Simulation summary

## wz-CdSe (P6_3mc) with 2.78% Cl substitution on the Se sublattice, 4.9×10²⁰ cm⁻³, non-SOC calculation, ordered array of charge-neutral dopants, undoped r2SCAN+rVV10 cell parameters
TASK on r2SCAN geometries results
remark: the same calculation in HSE06 missed its lab check
c-axis optical effective mass of the undoped host at the same electron density in the rigid-band approximation: 0.311 m0
optical effective mass for E ⊥ c (pure host, rigid bands, equal electron count): 0.357 m0

## RuSi [Pm-3m], Zn in solid solution, rich limits from the elemental reference phases or the onset of spontaneous vacancy formation, neglecting secondary compound phases
RPBE on r2SCAN geometries results
remark: not checked against measurements
equilibrium interstitial diffusion activation energy Q in the Ru-rich limit, measured from its lowest-energy site: 7.12 eV
equilibrium interstitial diffusion activation energy Q in the Si-rich limit, measured from its lowest-energy site: 6.65 eV

## transition state of the gas-phase reaction Ru(C2H5)Cp(CO)2 + C6H5OH → Ru(OC6H5)Cp(CO)2 + C2H6, singlet path, step 2 of 2; second reactant: a molecular model of a phenolic hydroxyl; surface modeled: an oxidised carbon mask, or a resist
ωB97X-D3(BJ) results
distance between the H and C atoms that become bonded in the reaction: 1.10 Å
MBO(H–C) for the bond formed during the reaction: 0.97

## the reaction Ir(C2H4)2(Cp)* → Ir(C2H4)(Cp)* + C2H4* on Ir(211) precovered with 7.7 CO per nm², 1.82 nm² cell
optB88-vdW//rev-vdW-DF2 results
remark: the same calculation in rev-vdW-DF2 missed its lab check on clean surfaces' barriers; the clean surface was searched harder than the layer; it binds differently on the clean surface; the clean surface's value is doubtful
ΔΔE_TS (covered − clean, each vs. gas phase): 2.68 eV

## wurtzite GaN [P63mc], Sc on Ga's site next to interstitial N, charge +2, spin 1/2, about Cs symmetry, nucleus: Ga with 3 N at 1.87 Å, 2.56 Å from the atom with the most spin
DD-PBE0 on HSE06 geometries results
⁶⁹Ga quadrupole coupling constant: 107 MHz
site spin magnetisation (Voronoi-cell integration): -0.001 electrons

## hydrogen-free silicon oxycarbide glass with 9 atomic percent carbon (simulated as Si42C10O64), reaction Si-C + CH3OH → Si-OCH3 + H-C of one molecule with one Si-C bond, one 1.94 Å bond chosen for a low-energy saddle point, first shell 3 O + 1 C around the attacked Si and 4 Si around the leaving C, whose remaining bonds make angles of 106°, 110° and 114° with that bond
PBE0-D3(BJ) on r2SCAN+rVV10 geometries results
remark: the same calculation in r2SCAN+rVV10 missed its lab check on reaction energies; the glass is a bond-switching model
overall reaction energy from the free gas molecule and guest-free glass to the product (negative if downhill): -1.25 eV

## F⁻ attack on a GeH2(SiH3)-OH cluster representing SiGe with Ge–O bond rupture in aqueous medium, 1 M etchant, 3 more waters treated explicitly, associative channel
DLPNO-CCSD(T)/CBS//B3LYP-D4 plus ωB97M-V/SMD solvation results
remark: this method missed its lab check; the change with temperature is unreliable; rough, as its top isn't a saddle
decadic logarithm of the Eyring–Polanyi rate per bond in s⁻¹ at 80 °C with etchant at 1 mol dm⁻³: -2.3

## α-cristobalite SiO2(101) surface with 4.9 single silanol groups per nm², C atom (bonded to 3 H and In; one of 2 alike) of intact adsorbed InMe2Cl, surface coverage 0.61 nm⁻²
PBEsol ΔSCF on r2SCAN+rVV10 geometries results
remark: not checked against measurements
core-level C 1s binding-energy shift (relative to C bonded to 3 H and In in gaseous InMe2Cl): -0.73 eV

## Si on Hf's site in a stack of monoclinic HfO2(001) between TiN(111) electrodes, 2.4 Å from the electrode's outer plane at interface 1, at a site bonded to 6 O, 6.3×10¹³ per cm²
LAK results
remark: one site in one model; the defect moves or rebonds away from this site; another form of the defect shifts it differently; only its sign was checked against measurements
electron Schottky barrier shift (positive if the effective work function rises): 0.23 eV

## hexagonal MoTe2, iodine-on-tellurium substitution (I_Te)
hybrid DFT (HSE06) results
remark: this method missed its lab check on levels
ZPL (h⁺ capture at q = 0): 0.78 eV
structural relaxation energy after a defect of charge 0 captures a hole: 0.18 eV
avg. phonon energy (h⁺ capture at q = 0): 21 meV
S (Huang–Rhys, lower bound) for h⁺ capture at q = 0: 8.6
classical barrier ΔEb for non-radiative hole capture in the 0 charge state: 0.48 eV
emission peak energy for radiative hole capture in charge state 0: 0.60 eV

## a-In–Ga–Zn–O with cation ratio In:Ga:Zn = 2:3:1, Ga atom (bonded to 4 O at 1.81 to 1.92 Å) (the higher in coupling of 2 such), pristine, quenched model 8
DFT (r2SCAN) results
remark: such values missed their lab check; a learned potential made the glass
⁷¹Ga quadrupolar coupling constant C_Q: 33.6 MHz
EFG asymmetry parameter η: 0.44

## InF3(01-12), ligand transfer F* + NbCl5 → Cl* + NbFCl4, which hands Cl to a top In atom (originally bonded to 6 F), 1.17 nm² cell
ωB97M-V//r2SCAN+rVV10 results
remark: not checked against measurements
reactant adsorption energy before reaction (negative means binding): -1.65 eV
ΔE_rxn (separated reactants → separated products): -0.61 eV

## SiH3CH3(ads) → CH3(ads) + SiH3(ads) on the Si-terminated (10-12) surface of TaSi2 at a CH3O precoverage of 7.9 nm⁻², periodic surface cell of 1.53 square nanometres
harmonic transition-state theory on r2SCAN+rVV10//rev-vdW-DF2 results
remark: the same calculation in rev-vdW-DF2 missed its lab check on clean surfaces' barriers; the surface itself rearranges; the layer rearranges into a lower form than its reference; an adsorbed state may be short-lived; it may split as it lands; the layer has a lower arrangement that the search missed; the barrier may be too high, as the path starts above the reactants' lowest state; counts from the reactant's rearranged layer; the top may be too high, as its layer is in a higher form than the reactant's; the search may have missed a lower arrangement of the layer; may include a further rebuilding of the surface
log₁₀ of the forward rate constant kf (s⁻¹) at 200 °C: -27.6
log₁₀ of the forward rate constant kf (s⁻¹) at 300 °C: -21.0
log₁₀ of the forward rate constant kf (s⁻¹) at 400 °C: -16.4

## N absorbed interstitially just under the (10-11) surface of Ru, N coverage of 1.5 atoms/nm², most favorable site at most 2.15 Å beneath the surface
rev-vdW-DF2 results
remark: this method missed its lab check on pure metals
absorption energy of N relative to NH3(g) − 3/2 H2(g) (negative = exothermic): 1.75 eV
energy with respect to surface-adsorbed N: 2.10 eV

## gas-phase dissociation TiH(vinyl)3 → Ti(vinyl)3 + H
ωB97M-V//ωB97X-D3(BJ) results
remark: not checked against measurements
dissociation energy at 0 K: 2.35 eV

## NO adlayer on the Rh(100) surface, periodic surface cell of 1.16 square nanometres
rev-vdW-DF2 results
work function of the adsorbate-covered surface at 6.9 per nm²: 5.92 eV
mean Bader partial charge summed over each adsorbate, at 6.9 adsorbates per square nanometer: -0.33 e
work function of the adsorbate-covered surface at 8.6 per nm²: 6.05 eV
mean Bader partial charge summed over each adsorbate, at 8.6 adsorbates per square nanometer: -0.33 e
work function of the adsorbate-covered surface at 10.3 per nm²: 6.08 eV
mean Bader partial charge summed over each adsorbate, at 10.3 adsorbates per square nanometer: -0.32 e

## LaLuO3 crystallized in a perovskite lattice, -2% biaxial strain in the (110) film plane, Pnma symmetry
r2SCAN+rVV10 results
remark: not checked against measurements
effective coordination number (ECoN) of Lu: 6
max. Lu displacement from ideal site: 0.00 Å
max. O displacement from ideal site: 0.74 Å

## Cu(100) (clean surface), ordered monolayer of the alcohol C8H18O (R-OH → RO* + ½ H2, R = octyl), 4.51 molecules/nm², 2 per cell
BEEF-vdW on rev-vdW-DF2 geometries results
remark: this kind of calculation missed its lab check; such changes were mostly too negative
work function change upon coating: -1.37 eV

## aqueous Si(OH)3-F + H2O reaction (Si-F cleavage), associative path, 1 extra explicit water, pure water
ωB97M-V/C-PCM//B3LYP-D4 results
remark: this method missed its lab check; in ωB97M-V/SMD it lies below a neighboring minimum, so is no barrier from that side
Gibbs free energy of the first transition state (Si-O bond formation) relative to the separated reactants at 25 °C: 35.9 kJ/mol

## GaAs, tantalum-on-gallium substitution (Ta_Ga), μ_tot(q = +2) = 0 μB, μ_tot(q = +1) = 1 μB
DD-r2SCAN results
remark: from an extrapolated curve; such barriers missed their lab check, and real ones can be far lower
classical barrier for electron capture at charge state +2 (configuration-coordinate diagram): 2.37 eV

## bixbyite In2O3 [Ia-3], nitrogen-on-oxygen substitution complexed with a magnesium-on-indium substitution (N_O–Mg_In), charge +2, spin 1, on the In site with 6 O at a mean 2.19 Å, about C1 symmetry, nucleus: In with 5 O at 2.09 to 2.19 Å and 1 N at 2.55 Å, 2.55 Å from the atom with the most spin
r2SCAN on HSE06 geometries results
CQ(¹¹⁵In): 267 MHz
site spin magnetisation (Voronoi-cell integration): 0.015 electrons

## bare monoclinic-phase HfO2 (-111) substrate, C atom (in C2H5; bonded to 2 H and C, and to Hf of the surface) of the adsorbed product of the step GaEt3 → GaEt2* + Et*, surface coverage 0.76 nm⁻²
r2SCAN ΔSCF on r2SCAN+rVV10 geometries results
remark: not checked against measurements; the product may have lower forms
ΔBE(C 1s) vs. C bonded to 3 H and C in GaEt3(g): -2.81 eV
initial-state part of the C 1s shift (relative to C bonded to 3 H and C in gaseous GaEt3): -0.96 eV
final-state (screening) part of the C 1s shift relative to C bonded to 3 H and C in gaseous GaEt3: -1.85 eV

## OsAl [Pm-3m], freestanding [100]-oriented nanowire, 0.48 nm in diameter,, 4-atom Al2Os2 repeat unit
DFT (r2SCAN) results
remark: a lower magnetic state may have been missed
electronic density of states at the Fermi energy, N(EF): 0.642 states/(eV atom)

## P63mc 4H-SiC with 0.781% substitution of C by Te (3.8×10²⁰ cm⁻³), dopants neutral and periodically repeated, site with 4 Si nearest neighbours (hexagonal), cell held at the undoped r2SCAN lattice, Wyckoff site symmetry m, SOC off
LAK on r2SCAN geometries results
remark: not checked against measurements; another form is close in energy, and other methods may prefer it
doping-induced energy shift of the bottom level of the split CB edge manifold: -1.010 eV
Bloch spectral weight of the lowest-lying level of the split CB edge: 7 %
shift of the second-lowest split CBM level upon doping: -0.098 eV
spectral weight of the second-lowest level of the split conduction band edge: 18 %
doping-induced conduction band edge shift ΔEc for the third split level from the bottom: -0.018 eV
spectral weight of level 3 (third-lowest in energy) of the split conduction band edge: 62 %